First-principles data

DFT (r2SCAN) gives a neutral V vacancy in V6RhGa (Pm-3) (32-atom cell) an average DOS within approximately ±0.4 eV of the Fermi level of 0.997 states/eV per atom.
DFT (r2SCAN) gives SnGeC$_5$Si (I-4) a directionally averaged hole effective mass (harmonic mean) of 0.366 m_e, a median ħω of optical transitions of 6.735 eV and a SnGe$_6$Si–SnC$_6$Si mixing energy (I-4 endmembers as reference) of 32.29 meV per atom.
r²SCAN+D3(BJ)-ATM predicts that neutral carbon in an interstitial position ($\mathrm{C_{i}}$) in Pd$_3$Pt$_{12}$Ru (P4/mmm) (32-atom simulation cell, with respect to the elemental phases) (remark: doubtful) has an energy of formation of 1.8 eV.
HSEsol predicts that a freestanding sheet of ordered HfS$_{0.2}$Se$_{1.8}$ (Cm) (1L) has a theoretical band gap of 1.3 eV.
hybrid DFT (HSE06) predicts that Mo$_2$Ta$_2$Si$_2$BC$_5$ (P3m1) (dopants far apart) has an average DOS within approximately ±0.4 eV of the Fermi level of 0.340 states/eV per atom.
hybrid DFT (HSE06) predicts that Pb$_3$CdS$_4$ (Pm-3m) (remark: doubtful: it includes the strain energy of another functional's geometry) has a formation energy per atom of -0.5 eV atom⁻¹.
hybrid DFT (HSE06) predicts that a (11-20)-oriented Ga$_4$BP$_5$ surface (R3m) (thickness t = 3.7 Å) has a conduction band minimum below the vacuum level of 3.6 eV.
DFT (r2SCAN) predicts that In2Al3P2As3 (Imm2) has an electron band mass of 0.38 m_e.
HISS predicts that a 2D sheet of TaHfS3Se (remark: doubtful) has an E$_{vac}$ − E$_F$ of 5.2 eV.
r²SCAN+SOC gives a (110)-oriented ordered Cs$_{0.5}$Rb$_{0.5}$BrF surface (I4mm) (thickness t = 11.8 Å) a valence band maximum below the vacuum level of 5.9 eV.
HISS predicts that a (101)-oriented scheelite-type WSrO$_4$ surface (thickness t = 14.8 Å) has a theoretical band gap of 6.9 eV.
hybrid DFT (HSE06) predicts that barium on the rubidium site ($\mathrm{Ba_{Rb}}$) in AlLiRb$_2$H$_6$ (Fm-3m) (substitution level 1/8) has a ΔE$_{sub}$ of -0.3 eV.